Calculated properties

crystal; system; method; remark; result
NbOI2-type TiOCl2 monolayer; relaxed from a polar start; r2SCAN+rVV10; "not checked against measurements; another form is lower than the polar one"; "VBM vs. top-side vacuum level at fractional position 0.50 along Γ–X, counted from Γ -8.018 eV; vacuum-aligned CBM at the Gamma point (top-side vacuum reference) -5.638 eV"
SnSSe monolayer on a GaSe monolayer in AbbA BcA stacking, with SnSSe ordered S-Sn-Se from the bottom; atomic planes listed from the bottom, A/B/C for anions, layers strained to share one in-plane unit cell; rev-vdW-DF2 with spin-orbit coupling; not checked against measurements; "highest valence-band energy minus the top-side vacuum energy, at 0.21 of the way from the Γ point to the K point -5.726 eV; VBM weight on layer 1 from the bottom 86 %; VBM weight on layer 2 from the bottom 14 %; CBM at M vs. vacuum (top surface) -5.320 eV; layer-resolved CBM weight (layer 1, numbered bottom to top) 4 %; layer-resolved CBM weight (layer 2, numbered bottom to top) 96 %"
bilayer of GaSe-type Ga2SSe (Se-Ga-Ga-S from the bottom) on PtSe2 in AbC AbbA stacking; atomic planes listed from the bottom, A/B/C for anions, layers strained to share one in-plane unit cell; r2SCAN+rVV10; not checked against measurements; "highest valence-band energy minus the top-side vacuum energy, at 0.21 of the way from the Γ point to the K point -5.815 eV; VBM weight on layer 1 from the bottom 62 %; VBM weight on layer 2 from the bottom 38 %; CB minimum w.r.t. the vacuum above the top surface (k at 0.48 of Γ→M) -4.385 eV; layer-resolved CBM weight (layer 1, numbered bottom to top) 96 %; layer-resolved CBM weight (layer 2, numbered bottom to top) 4 %"
antiparallel bilayer of GaSe-type AlSe on GaSe in AbbA BaaB stacking; atomic planes listed from the bottom, A/B/C for anions, layers strained to share one in-plane unit cell; rev-vdW-DF2 with spin-orbit coupling; not checked against measurements; "highest valence-band energy minus the top-side vacuum energy, at 0.14 of the way from the Γ point to the K point -5.691 eV; VBM weight on layer 1 from the bottom 61 %; VBM weight on layer 2 from the bottom 39 %; CBM at M vs. vacuum (top surface) -4.074 eV; layer-resolved CBM weight (layer 1, numbered bottom to top) 14 %; layer-resolved CBM weight (layer 2, numbered bottom to top) 86 %"
a bilayer of α-In2Se3-type In2S3 (fourfold side up) on α-In2Se3-type In2S3 (fourfold side down) in AbBcA BaCcB stacking; at -2% biaxial strain, sites lettered from the bottom, anions in capitals; rev-vdW-DF2; "not checked against measurements; a layer's own planes slip at some shifts, so it may keep its form only by symmetry"; "energy of the valence band top measured from the vacuum level above -5.580 eV; conduction-band minimum (CBM) measured from the upper-surface vacuum level -4.579 eV"
untwisted (0°) bilayer of MgCl2 atop PtSe2 with the stacking sequence AbC AbC; atomic planes listed from the bottom, A/B/C for anions, layers strained to share one in-plane unit cell; rev-vdW-DF2; not checked against measurements; "energy of the valence band top measured from the vacuum level above -5.577 eV; conduction-band minimum (CBM) measured from the upper-surface vacuum level -4.292 eV"
α-In2Se3-structured AlGaSe2Te monolayer ordered Se-Al-Te-Ga-Se from its bottom face; relaxed from a polar starting structure with the fourfold-coordinated metal at the bottom and the sixfold-coordinated one on top; PBEsol with spin-orbit coupling; "not checked against measurements; rough, as the gap is nearly or fully closed; the polar form is unstable; another form is lower than the polar one"; "highest valence-band energy minus the top-side vacuum energy, at 0.04 of the way from the Γ point to the K point -4.658 eV; CBM at M vs. vacuum (top surface) -5.114 eV"
ZrSSe (S-Zr-Se from the top) on PtSe2 in the AbC BcA stacking; atomic planes listed from the bottom, A/B/C for anions, layers strained to share one in-plane unit cell; r2SCAN+rVV10; not checked against measurements; "highest valence-band energy minus the top-side vacuum energy, at 0.21 of the way from the Γ point to the K point -5.892 eV; VBM weight on layer 1 from the bottom 84 %; VBM weight on layer 2 from the bottom 16 %; CBM at M vs. vacuum (top surface) -5.175 eV; layer-resolved CBM weight (layer 1, numbered bottom to top) 1 %; layer-resolved CBM weight (layer 2, numbered bottom to top) 99 %"
antiparallel bilayer of GaSe-type AlSe on ZrS2 in AbC AccA stacking; atomic planes listed from the bottom, A/B/C for anions, layers strained to share one in-plane unit cell; rev-vdW-DF2 with spin-orbit coupling; not checked against measurements; "highest valence-band energy minus the top-side vacuum energy, at 0.24 of the way from the Γ point to the K point -6.019 eV; VBM weight on layer 1 from the bottom 15 %; VBM weight on layer 2 from the bottom 85 %; CBM at M vs. vacuum (top surface) -5.348 eV; layer-resolved CBM weight (layer 1, numbered bottom to top) 99 %; layer-resolved CBM weight (layer 2, numbered bottom to top) 1 %"
a bilayer of GaSe-type GaInTe2 (Te-In-Ga-Te from the bottom) on GaSe-type GaInTe2 (Te-Ga-In-Te from the bottom) in AbbA BaaB stacking; sites lettered from the bottom, anions in capitals; rev-vdW-DF2; not checked against measurements; "energy of the valence band top measured from the vacuum level above -5.161 eV; conduction-band minimum (CBM) measured from the upper-surface vacuum level -4.351 eV"
a bilayer of SnSSe (Se-Sn-S from the bottom) on SnSe2 in AbC BcA stacking; sites lettered from the bottom, anions in capitals, strained to a common lattice; rev-vdW-DF2 with spin-orbit coupling; not checked against measurements; "zone-center VBM energy with the top-side vacuum level set to zero -6.309 eV; VBM weight on layer 1 from the bottom 93 %; VBM weight on layer 2 from the bottom 7 %; CBM at M vs. vacuum (top surface) -5.961 eV; layer-resolved CBM weight (layer 1, numbered bottom to top) 54 %; layer-resolved CBM weight (layer 2, numbered bottom to top) 46 %"
NbOI2-type HfOCl2 monolayer; relaxed from a polar start; r²SCAN; "not checked against measurements; it has no polar well"; "energy of the valence band top measured from the vacuum level above -7.395 eV; conduction-band minimum (CBM) measured from the upper-surface vacuum level -4.357 eV"
an SnS-type monolayer of SnSiSeTe (Si and Se above, Sn and Te below); relaxed from a polar start; r²SCAN; "not checked against measurements; another form is lower than the polar one"; "energy of the valence band top measured from the vacuum level above -5.446 eV; conduction-band minimum (CBM) measured from the upper-surface vacuum level -4.322 eV"
monolayer Ga2SeTe2 in the α-In2Se3 structure with atomic sequence Se–Ga–Te–Ga–Te from bottom to top; reversed polarity (4-fold metal at top), cell clamped to the polar one (4-fold metal at bottom); PBEsol with spin-orbit coupling; not checked against measurements; "zone-center VBM energy with the top-side vacuum level set to zero -3.859 eV; CB minimum w.r.t. the vacuum above the top surface (k at 0.89 of Γ→M) -3.913 eV"
GaS multilayer of 4 layers stacked AbbA-CaaC-BccB-CbbC; stacking listed bottom to top, anions in uppercase; HSE06 on r2SCAN+rVV10 geometries; not checked against measurements; "zone-center VBM energy with the top-side vacuum level set to zero -6.268 eV; VBM weight on layer 1 from the bottom 14 %; VBM weight on layer 2 from the bottom 38 %; VBM weight on layer 3 from the bottom 36 %; VBM weight on layer 4 from the bottom 12 %; CBM at M vs. vacuum (top surface) -3.719 eV"
NbOI2-type ZrOI2 monolayer; relaxed from a polar start; PBEsol with spin-orbit coupling; "not checked against measurements; it has no polar well"; "zone-center VBM energy with the top-side vacuum level set to zero -5.601 eV; vacuum-aligned CBM at the Gamma point (top-side vacuum reference) -4.734 eV"